Simulation summary

## A15 W3Si (space group Pm-3n)
LDA results
electronic density of states near the Fermi level (within about 0.4 eV): 0.425 states/eV per atom

## YbCeSe3(100) (space group Cmcm), 4.0 Å film
PBEsol results
remark: doubtful: the smearing may have much effect on the result
IP: 5.1 eV

## ordered Mg0.5Cd0.5S0.5Te0.5 (space group I212121), neutral interstitial O atom, 32-atom cell
CAM-B3LYP results
calculated largest eigenvalue gap in the neighborhood of the Fermi level: 4.795 eV
calculated HOMO-LUMO gap: 4.795 eV

## Tl2HgSe2 (space group Pbam)
PET-MAD-S 1.6 (machine-learned potential) results
formation energy: -0.4 eV atom⁻¹

## SnNi3S2Se2 (space group C2), neutral S vacancy, 32-atom cell
r²SCAN results
electronic density of states near the Fermi level (within about 0.4 eV): 0.794 states/eV per atom

## Ca2W2N5(001) (space group C2/m), 17.1 Å film
r²SCAN+D3(BJ) results
surface energy: 1.0 J m-2

## ordered MgS0.2Te0.6Se0.2 (space group Cm)
HSE06 results
formation energy: -1.2 eV atom⁻¹

## NaLi2CrO4 (space group I-42m), Sr incorporated on the Na sublattice, 1 in 4
r²SCAN results
net magnetic moment of the simulation cell (spin only): 5 μ_B
max. atomic spin moment ms: 1.077 μ_B

## Sc2HfIr9 (space group P4/mmm), neutral interstitial O atom, 24-atom cell
GAM results
electronic density of states near the Fermi level (within about 0.4 eV): 0.784 states/eV per atom

## KLi2SbSe4 (space group I-42m), Br incorporated on the Se sublattice, 1 in 16
PET-OMat-S (machine-learned potential) results
energy of substitution: -0.5 eV

## Sr-åkermanite (Sr2MgSi2O7) (space group P-421m)
r²SCAN results
remark: doubtful
hole effective mass (harmonic mean over directions): 3.431 m_0

## NbVO5 (space group Pnma), Ta substituting for Nb, 1 in 4
r²SCAN results
lattice constant a: 11.90 Å
lattice parameter b: 5.555 Å
cell parameter along the c axis: 6.978 Å
mean dopant-site bond length (CN = 6): 1.971 Å
volume change per atom: -0.069 %

## InFeB2O6 (space group R-3), Zn incorporated on the In sublattice, 1 in 4
r²SCAN results
remark: not the ground state
lattice constant a: 4.712 Å
cell parameter along the c axis: 14.90 Å
mean dopant-site bond length (CN = 6): 2.147 Å
volume change per atom: -1.812 %

## Hf4C2AsSe (space group P-6m2), (11-20) surface, 6.8 Å film
rev-vdW-DF2 results
remark: doubtful: it includes the strain energy of another functional's geometry
surface energy: 2.4 J m-2

## ordered In0.5Al0.5Sb0.5As0.5(11-20) (space group P3m1), 17.3 Å film
N12 results
IP: 4.5 eV

## Zr4Ta2Si5 (space group C2/m)
HSE03+SOC results
electronic density of states near the Fermi level (within about 0.4 eV): 0.373 states/eV per atom

## Y3Sc2AlN6 (space group C2/m), neutral vacant Y site (site 1 of 2), 36-atom cell, from the pure elements
PBEsol results
formation enthalpy: 8.0 eV

## Ti7C3N4 (space group R-3m)
r²SCAN+D3(BJ) results
formation energy: -1.7 eV atom⁻¹

## Mn2ZnC(11-20) (space group R3m), 7.0 Å film
PBEsol results
work function φ: 4.2 eV

## LaRuFeSi2 (space group I-4m2)
MACE-MPA-0 (machine-learned potential) results
remark: without LO-TO splitting
maximum zone-center phonon frequency (no LO-TO splitting): 369 cm^-1

## Sr2Au2Bi, slab cut parallel to the (110) plane, about 14 Å thick (on the ordered crystal's own axes), with La for the outermost Sr
HISS results
remark: doubtful
work function φ: 2.8 eV

## Y3Zn2Al3 (space group Cmcm), neutral antisite Al on the Y sublattice (next to 5 Al, 6 Y and 4 Zn), 48-atom cell
r²SCAN results
electronic density of states near the Fermi level (within about 0.4 eV): 0.565 states/eV per atom

## ordered Cs1.5K0.5In3 (space group I-4m2)
r²SCANh+SOC results
remark: doubtful: it includes the strain energy of another functional's geometry
alloy formation enthalpy from the I4/mmm parent compounds Cs2In3 and K2In3: -3.299 meV atom⁻¹

## Sc4IrBi2 (space group C2/c), Cu incorporated on the Ir sublattice, 1 in 4
HSE06 results
remark: doubtful: the cell isn't fully relaxed
electronic density of states near the Fermi level (within about 0.4 eV): 0.450 states/eV per atom

## body-centered cubic V, substitutional Sb, 1 in 32
HSEsol results
electronic density of states near the Fermi level (within about 0.4 eV): 1.068 states/eV per atom

## FePtPdNi(11-20) (space group R3m), 8.0 Å film
HSE06 results
net magnetization: 1.2 μB per atom

## cubic perovskite BaNbO3 (space group Pm-3m), Al substituting for Nb, 1 in 7
PBEsol+DMFT results
maximum PM-phase persistent d-shell moment: 0.154 μ_B
max. instantaneous d moment: 1.463 μ_B

## V4Mo5(110) (space group C2/m), 7.4 Å film
PBEsol results
electronic density of states near the Fermi level (within about 0.2 eV): 0.972 states/eV per atom

## WMoCr(100) (space group P4/nmm), 6.1 Å film
LDA results
remark: doubtful: it includes the strain energy of another functional's geometry
surface energy: 3.7 J m-2

## Ga6AlSb7 (space group Cm), neutral vacant Ga site (site 6 of 6), 42-atom cell
LDA results
remark: doubtful: the moment doesn't fit the electron count, so bands are partly filled on this k-mesh
net magnetic moment of the simulation cell (spin only): 0.832 μ_B
max. atomic spin moment ms: 0.156 μ_B

## ZrNiCuAl(110) (space group F-43m), 6.5 Å film
r²SCAN+rVV10 results
surface energy: 2.1 J m-2

## Ca8Ga2Si (space group C2/m)
HSE06 results
calculated energy gap: 0.0 eV